Hf<sub>4</sub>S<sub>4</sub>Te<sub>3</sub>Se, freestanding sheet; hybrid DFT (HSE06); ionization energy: 5.4 eV
GaIn<sub>4</sub>PAs<sub>4</sub> in Cm, (010) face, 8.4 Å thin film; DFT (LDA); ionization energy: 5.2 eV